First-principles data

Calculations on the reaction O-H* + ZnEt2 → O-ZnEt* + C2H6 (first ligand exchange) on beta-Si3N4 (0001) surface, 6.0 OH/nm² + 6.0 NH/nm² (1.50 nm² cell) with rev-vdW-DF2//r²SCAN+rVV10 (remark: r2SCAN+rVV10 missed its lab check on barriers) yield an E_a from the adsorbed state of 0.71 eV, a TS energy vs. separated reactants of 0.26 eV, a barrier for the back reaction of the adsorbed products of 1.73 eV and an overall kinetic barrier for reaction and desorption (largest cumulative climb between any state and a later one) of 0.71 eV.
Calculations on an ordered monolayer of the phosphonic acid C8H19O3P (R-PO(OH)2 → RPO3H* + H*, R = octyl, H* on a surface anion) on bare Ga2O3(010) in its β phase (4.37 molecules per nm², 3 per cell) with rev-vdW-DF2 (remark: not checked against measurements; the uncoated surface has a lower, rebuilt form; protons moved, so the layer isn't quite the equation's product) yield an energy of reaction per attached molecule starting from the unfunctionalised substrate and the gas (negative if downhill) of -3.78 eV and a monolayer formation energy per unit area from the uncoated surface and the gas (negative if favourable) of -16.5 eV/nm².
Calculations on the recoil ejection of Cl from the surface of H-passivated Si(110) (initially one H per top-layer Si) with HCl added at a coverage of 1.6 nm⁻² (kick along the outward normal to the Cl atom, which has 1 Cl-Si bond to the surface and is outermost, 1.25 nm² cell at 0 K) with r²SCAN molecular dynamics (remark: this method missed its lab check on differences between elements' cohesive energies; from the kinematics of one elastic head-on hit from behind, so not a sputtering threshold) yield a lowest helium ion kinetic energy that can impart the threshold recoil of 11.4 eV, a lowest neon ion kinetic energy that can impart the threshold recoil of 4.49 eV, a lowest argon ion kinetic energy that can impart the threshold recoil of 4.17 eV, a lowest krypton ion kinetic energy that can impart the threshold recoil of 4.97 eV, a lowest xenon ion kinetic energy that can impart the threshold recoil of 6.20 eV and a critical electron-beam energy for recoil ejection of 63.2 keV.
Calculations on Sn diffusion along the coincidence interface of Cu(111) with O-terminated α-quartz SiO2(0001) (matched at 4:1 surface cells, rotated by 0°, SiO2 strained by 2.8% and 2.8%) with GGA-PBEsol (remark: the same calculation in r2SCAN missed its lab check; an idealized interface) yield an excess energy of Sn on a substitutional site over the most favorable Sn configuration there of 0.23 eV, an E(Sn_Cu + V_Cu pair) − E(most stable Sn state there) of 0.00 eV and a ΔE of the Sn interstitial or interstitialcy vs. the most stable Sn configuration there of 0.39 eV.
Calculations on platinum on the silicon site in zinc-blende SiC (in its lowest form at each charge) with HSE (remark: the spin is unsure; not checked against measurements) yield a Fermi level above E_V at which the stable charge state changes between 0 and -1, for a hydrostatic volume change of -1.5% of 1.779 eV, a Fermi level above E_V at which the stable charge state changes between 0 and -1, for a hydrostatic volume change of +1.5% of 1.740 eV, a charge transition level ε(0/-1) relative to the VBM at -2% biaxial strain in the (001) plane, most favorable defect orientation of 1.782 eV, a charge transition level ε(0/-1) relative to the VBM at +2% biaxial strain in the (001) plane, most favorable defect orientation of 1.716 eV, an ε(0/-1) − E_VBM for the lowest-energy orientation under [110] uniaxial stress at -1% strain of 1.728 eV and an ε(0/-1) − E_VBM for the lowest-energy orientation under [110] uniaxial stress at +1% strain of 1.749 eV.
With DD-PBE0 on HSE06 geometries, we obtain for fluorine on the oxygen site paired with nitrogen on the oxygen site in hafnon (HfSiO4) (charge -1, spin 1/2, about Cs symmetry, nucleus: Si with 4 O at 1.64 to 1.68 Å and 1 Si at 2.64 Å, 2.64 Å from the atom with the most spin) (remark: this charge is never the stable one; the isotropic part lacks core polarization) a ²⁹Si isotropic hyperfine coupling constant of -37.6 MHz and a ²⁹Si anisotropic hyperfine parameter b (with A∥ = a + 2b) of -11.8 MHz.
With r²SCAN with a full core hole, we obtain for an O atom (neighbours Ga at 1.85 Å (which has 4 O), Ga at 2.00 Å (6 O), Zn at 2.04 Å (4 O), Zn at 2.18 Å (3 O); 2.87 Å from the defect) at an O vacancy (charge 0; the missing O was bonded to 1 Ga and 2 Zn; nearest metals Zn at 1.4 Å, Ga at 1.7 Å, Zn at 1.9 Å, Ga at 3.1 Å and Ga at 3.4 Å) in amorphous Ga-Zn mixed oxide with a molar Ga-to-Zn ratio of 1:1 (1 eV broadening, energy scale calibrated to ZnO's measured peak) (remark: not checked against measurements; a learned potential made the glass) an O K-edge XAS peak cross-section (1st of 2 peaks) of 1.19 Mb and an absolute height of the 2nd of 2 peaks in the oxygen K-edge absorption spectrum of 0.90 Mb.
Calculations on a substitutional sulfur dopant paired with a substitutional sulfur dopant in cubic diamond (C) (charge -2) with r²SCAN (remark: such values missed their lab check; one k-point can split like atoms by about 0.3 eV) yield an average change in carbon 1s binding energy from its perfect-crystal value for 2 atoms 1.4 Å from the defect center (initial-state approximation) of -3.92 eV, a defect-induced change in the 1s binding energy of one carbon atom 1.8 Å from the center of the defect (initial-state model, relative to the perfect crystal) of -2.04 eV, a defect-induced change in the 1s binding energy of one carbon atom 2.3 Å from the center of the defect (initial-state model, relative to the perfect crystal) of -2.14 eV, an average change in carbon 1s binding energy from its perfect-crystal value for 2 atoms 2.4 Å from the defect center (initial-state approximation) of -2.06 eV, a defect-induced change in the 1s binding energy of one carbon atom 2.5 Å from the center of the defect (initial-state model, relative to the perfect crystal) of -1.56 eV and an average change in carbon 1s binding energy from its perfect-crystal value for 2 atoms 2.6 Å from the defect center (initial-state approximation) of -1.81 eV.
Calculations on the band of the symmetric Ti-O stretch of O bonded to three Ru and Ti (mixed with the Ru-O stretch of O bonded to three Ru and Ti; one mode per cell) at the reacting site after the step Ti(NMe2)4 → Ti(NMe2)3* + NMe2* on Ru(0001), with a quarter layer of O in hcp hollows (2×2) (1.0 nm² cell) with rev-vdW-DF2 (remark: not checked against measurements; the product may have lower forms) yield an infrared intensity I_⊥ (per cell, field perpendicular to the surface plane) of 21 km/mol.
Calculations on an In atom (bonded to 5 O; 3.94 Å from the defect) at interstitial H (charge +1; as a hydroxyl; nearest metals Ga at 2.3 Å, Ga at 2.4 Å, In at 2.8 Å, Ga at 3.0 Å and Ga at 3.0 Å) in amorphous In-Ga mixed oxide with a molar In-to-Ga ratio of 1:2 with LAK on r²SCAN geometries (remark: such values missed their lab check, which had only other elements; a learned potential made the glass; the sign means little, as η is near 1) yield a C_Q(¹¹⁵In) of -260 MHz.
Calculations on the reaction Al(Me-amd)Cl2* → Al(Me-amd)Cl* + Cl* on Al-terminated Ni2Al3(10-11) (Me-amd: N,N'-dimethylacetamidinate) with harmonic transition-state theory on RPBE//rev-vdW-DF2 (remark: the barrier may be far too high, as the path may not begin at the reactant's lowest pose) yield a log10 of the forward rate constant in s⁻¹ at 200 °C of 12.2, a log10 of the forward rate constant in s⁻¹ at 300 °C of 12.6, a log10 of the forward rate constant in s⁻¹ at 400 °C of 12.8, a log10 k_b (s⁻¹ per site, unit coverages) at 300 °C of 5.7 and a log10 of the reactive sticking probability at 300 °C of -2.7.
Calculations on chlorine on the oxygen site paired with strontium on the zirconium site in monoclinic ZrO2 (in its lowest form at each charge) with HSE (remark: the supercell may bias an open shell's anisotropy; unreliable, as a carrier is only weakly bound; not checked against measurements) yield a variation in defect formation energy with Fermi level at the top of the valence band, charge state -2, isotropic volume change of -1.5% of 341 meV, a variation in defect formation energy with Fermi level at the top of the valence band, charge state -2, isotropic volume change of +1.5% of -347 meV, a change in defect formation energy at -2% biaxial strain in the (001) plane for charge state -2, with the Fermi level at the VBM of 1237 meV, a change in defect formation energy at +2% biaxial strain in the (001) plane for charge state -2, with the Fermi level at the VBM of -1027 meV, a formation energy relative to the unstrained crystal at -1% strain under [100] uniaxial stress, charge -2, Fermi energy at the valence band edge of 152 meV and a formation energy relative to the unstrained crystal at +1% strain under [100] uniaxial stress, charge -2, Fermi energy at the valence band edge of -163 meV.
Calculations on BaZrO3 in the perovskite structure with 1 H_i and 1 Zr-site Ga per 8 f.u. (lowest arrangement found, stress-free, space group Pm, pseudocubic axes a ≤ b ≤ c, single domain at 0 K and fixed strain) with r²SCAN+rVV10 with PBEsol's Born charges and ε∞ (remark: not checked against measurements; its symmetry isn't settled) yield a c-axis relative permittivity between −1 and +1 MV/cm of 44.2, an induced dipole moment per unit volume at 1 MV/cm along +c or −c, whichever is dielectrically stiffer of 3.79 μC/cm2, a W_st at 1 MV/cm (along c, stiffer sense) of 1.87 J/cm³, a field-induced polarisation along c at 1 MV/cm, softer sense of 3.86 μC/cm2 and an ESD at 1 MV/cm (along c, softer polarity) of 1.93 J/cm³.
Calculations on Be-doped BAs (F-43m, 6.25% of B sites substituted, 2.3×10²¹ cm⁻³) (periodic array of neutral dopants, at the undoped r2SCAN lattice, no spin-orbit coupling) with r²SCAN (remark: not checked against measurements; the Fermi level is uncertain) yield an energy difference between the valence band edge and the Fermi level (E_v − E_F) of 0.556 eV and a distance of the Fermi level below the bottom of the conduction band of 1.855 eV.
Calculations on an O atom (of a hydroxyl; neighbours In at 2.11 Å (which has 5 O), In at 2.46 Å (6 O), In at 2.51 Å (5 O); H at 0.977 Å; 0.98 Å from the defect) at interstitial H (charge -1; as a hydroxyl; nearest metals In at 2.6 Å, Ga at 2.8 Å, In at 2.9 Å, Ga at 3.0 Å and In at 3.1 Å) in amorphous phase of In-Ga-Zn-O with 2:3:1 cation stoichiometry with HSE06 on r²SCAN geometries (remark: such values missed their lab check; a learned potential made the glass; metals trap two of the electrons, and in HSE06 such forms are almost never as stable as charge +1; includes a lasting rearrangement of the glass; the sign means little, as η is near 1) yield a C_Q(¹⁷O) of 5.32 MHz and a quadrupolar asymmetry of 0.96.
Calculations on a C atom (in a molecule with no bond to the surface; bonded to 3 H and N; one of 4 alike) of intact adsorbed W(NtBu)2(NMe2)2 on hydroxylated α-Al2O3(0001), with 15.3 bridging OH per nm² (coverage 0.73 per nm²) with HSE06 ΔSCF on r²SCAN+rVV10 geometries (remark: its lab check passed, but had no case like this) yield a C 1s binding energy (referenced to the vacuum level of the adsorbate-free surface, calibrated to one measured line) of 290.00 eV.
With r²SCAN+rVV10, we obtain for single Zr atom on free-standing monolayer 1H-WS2 with a V_WS6 vacancy complex (one W and its six S neighbours missing) (remark: not checked against measurements; the empty opening is metastable; leaving the opening costs more) a penetration barrier through the sheet from the landing site of 0.33 eV.
Calculations on a single aluminum adatom at the B-type step edge, with its triangular microfacet, on platinum (111) with transition-state theory on PBEsol (remark: the same calculation in r2SCAN+rVV10 missed its lab check on barriers; the prefactor is assumed, and may be tenfold off) yield a frequency per pathway of exchange descent at the step edge at 25 °C of 1.7e+06 s⁻¹, a frequency per pathway of exchange descent at the step edge at 100 °C of 3.3e+07 s⁻¹, a frequency per pathway of exchange descent at the step edge at 250 °C of 9.8e+08 s⁻¹ and a frequency per pathway of exchange descent at the step edge at 400 °C of 6.4e+09 s⁻¹.
With r²SCAN, we obtain for an O atom (bonded to 3 Ga; 3.51 Å from the defect) at an O vacancy (charge +2; the missing O was bonded to 3 Ga; nearest metals Ga at 1.9 Å, Ga at 1.9 Å, Ga at 2.1 Å, Ga at 3.2 Å and Zn at 3.5 Å) in amorphous Ga-Zn mixed oxide with a molar Ga-to-Zn ratio of 2:1 (remark: such values missed their lab check; a learned potential made the glass; includes a lasting rearrangement of the glass; the sign means little, as η is near 1) a C_Q(¹⁷O) of -4.88 MHz and a quadrupolar asymmetry of 0.97.
With ωB97X-D3(BJ), we obtain for gaseous ScCl3(thf)⁻ (doublet, anion of: trichloro(tetrahydrofuran)scandium) a zero point energy (ZPE) of 3.335 eV.
Calculations on an O atom (bonded to 3 In; 3.05 Å from the defect) at interstitial H (charge -1; as H on metal; nearest metals In at 1.8 Å, In at 2.3 Å, In at 2.4 Å, In at 3.6 Å and In at 3.7 Å) in amorphous In-Zn mixed oxide with a molar In-to-Zn ratio of 5:1 with r²SCAN (remark: not checked against measurements; a learned potential made the glass; usually not the lowest form at this charge; includes a lasting rearrangement of the glass; without the cell's charged background, about 0.2 eV higher per unit of positive charge; with the core hole its sign may differ) yield an initial-state contribution to the O 1s binding energy shift from the average over O atoms in the defect-free film of -0.06 eV and a ΔE_B(O 1s, initial state) with respect to the same site in the defect-free cell of 0.28 eV.
Calculations on dissolved Fe in RhSi (space group Pnma) (rich limits set by the pure elements or spontaneous vacancies, ignoring other compounds) with RPBE on r²SCAN geometries (remark: not checked against measurements) yield an equilibrium interstitial diffusion activation energy Q in the Rh-rich limit, measured from its lowest-energy site of 2.41 eV and an equilibrium interstitial diffusion activation energy Q in the Si-rich limit, measured from its lowest-energy site of 3.77 eV.
Calculations on an Al vacancy near the heterointerface of Al0.25Ga0.75N grown pseudomorphically on GaN(0001) (3.5 Å into the Al0.25Ga0.75N from interface 2, the N face, (000-1), of GaN against Al0.25Ga0.75N, at a site bonded to 4 N, Fermi level at the VBM of GaN, against fcc Al) with HISS (remark: one site in one model; a broken-symmetry spin state; a hybrid's energy for a metal is a doubtful reference; not checked against measurements) yield an E_form(q = +1) of 8.70 eV.
With DD-PBE0 on HSE06 geometries, we obtain for carbon on the nitrogen site paired with lithium on the aluminum site in wurtzite AlN (space group P63mc) (charge 0, spin 1/2, about Cs symmetry, nucleus: Al with 3 N at 1.87 to 1.89 Å and 1 C at 2.21 Å, 2.21 Å from the atom with the most spin, mean of 2 alike) (remark: this charge is never the stable one) an aluminum-27 nuclear quadrupole coupling eQV_zz/h of 13.1 MHz and a site spin magnetisation (Voronoi-cell integration) of 0.052 electrons.
With GGA-PBEsol, we obtain for zinc blende GaN with Mg on 25% of the cation sites and Sn on 25% of the cation sites (stress-free, one quasi-random Ga24Mg12Sn12N48 cell) (remark: not checked against measurements) an energy referenced to the wurtzite polymorph of 16.7 meV per formula unit.
With optB88-vdW//rev-vdW-DF2, we obtain for Ir(CH2CHCH2)2* + O* → Ir(CH2CHCH2)(CH2CHCH)* + OH* on Ir(100) (remark: the same calculation in rev-vdW-DF2 missed its lab check) an energy barrier measured from the isolated adsorbed reactants of 0.94 eV.
With r²SCAN ΔSCF on r²SCAN+rVV10 geometries, we obtain for a surface Hf atom (bonded to 3 O and 3 F, and to N of the adsorbate; 2.6 Å below the adsorbate-free surface's top heavy atom) beside intact adsorbed HfCp(NMe2)3 on F-terminated amorphous HfO2 (6.7 F nm⁻²) (coverage 0.84 per nm²) (remark: its lab check passed, but had no case like this; one small patch, and a learned potential made the glass; the surface is metastable, as it has a lower form; less sure for a transition metal in a compound) a Hf 4f7/2 binding energy shift relative to the substrate peak of 0.66 eV, a Hf 4f7/2 CLS in the initial-state approximation, relative to the substrate peak of 0.65 eV and a final-state component of the Hf 4f7/2 CLS (referenced to the substrate line) of 0.01 eV.
With r²SCAN ΔSCF on r²SCAN+rVV10 geometries, we obtain for a P atom (bonded to O and 3 Cl) of intact adsorbed POCl3 on bare (111)-oriented copper surface (coverage 1.14 per nm²) (remark: its lab check passed, but had no case like this; at best metastable, as a reacted form is lower) a P 2p3/2 core-level binding energy relative to E_F (calibrated against one experimental peak) of 133.71 eV.
With r²SCAN with half a core hole, we obtain for an O atom (neighbours Ga at 1.84 Å (which has 4 O), Zn at 1.87 Å (3 O), Zn at 1.91 Å (4 O); 3.33 Å from the defect) at an O vacancy (charge 0; the missing O was bonded to 2 In and 1 Zn; nearest metals In at 1.9 Å, Zn at 2.3 Å, Zn at 2.6 Å, In at 2.7 Å and Zn at 3.2 Å) in amorphous In-Ga-Zn oxide (In:Ga:Zn = 2:1:2) (1 eV broadening, energy scale calibrated to ZnO's measured peak) (remark: such values missed their lab check; a learned potential made the glass; it may ionize in a larger cell) an O K-edge absorption onset at a cross section of 0.25 Mb of 531.85 eV, a centroid energy of the O K-edge absorption spectrum between 528 and 548 eV of 539.18 eV, a photon energy of the 1st of 6 absorption maxima at the oxygen K edge of 534.3 eV, an energy of the 2nd of 6 maxima in the oxygen K-edge X-ray absorption spectrum of 535.7 eV, an energy of the 3rd of 6 peaks in the O K-edge XAS spectrum of 537.8 eV and an energy of the 4th of 6 peaks in the oxygen K-edge X-ray absorption spectrum of 540.2 eV.
With r²SCAN+rVV10, we obtain for the reaction Pb (adatom) + Si (top layer) → Pb (top layer) + Si (adatom) (an adatom's exchange into the top layer) on clean Si0.75Ge0.25(001)-2×1, strained to the lattice of Si (−1.0%) (2.36 nm² cell) (remark: not checked against measurements; a structure isn't fully relaxed; one random arrangement of the alloy) an activation energy of 1.37 eV and a reverse activation energy of 1.02 eV.
With rev-vdW-DF2, we obtain for the H adatom on CH3-precovered, Si-terminated CoSi2(111) (5.4 CH3 per nm²) (1.12 nm² cell) (remark: the surface itself rearranges) a q_Bader(ads) of -0.64 e, an adsorbate-induced work function change of 0.05 eV and a highest-frequency harmonic mode of the adsorbate of 1976 1/cm.
With rev-vdW-DF2//r²SCAN+rVV10, we obtain for the etch step (*Ge)GeCl3 → *GeCl + GeCl2(g) (GeCl2 leaving) on Ge(111) with a single hydrogen atom chemisorbed on each first-layer germanium atom (1.25 nm² cell) (remark: not checked against measurements) a reaction energy to the pre-desorption adsorbed state of 0.33 eV.